Simulation summary

We ran r2SCAN+rVV10 on tricarbonyl(trimethylenemethane)ruthenium adsorbed on a full inhibitor layer of 1,2,4-triazole (bound by triazole → C2H3N3*; 3.8 per nm²) on clean ruthenium (0001) surface (in-plane cell area 1.57 nm²) (remark: not checked against measurements; the adsorbed precursor has a lower state, perhaps behind a barrier) and found that its E_ads of the molecule (negative = bound) is -0.73 eV.
When bis(ethylbenzene)molybdenum adsorbed on a full inhibitor layer of (dimethylamino)trimethylsilane (bound by SiMe3(NMe2) + H* → SiC3H9* + C2H7N; 2.7 per nm²) on amorphous Al2O3 surface bearing 7.2 OH groups per nm² (in-plane cell area 1.11 nm²) is calculated with optB88-vdW//r2SCAN+rVV10 (remark: not checked against measurements; crowded by its periodic images; one patch of a glass that a learned potential made; the slab has a lower form), the E_ads of the molecule (negative = bound) is -1.16 eV.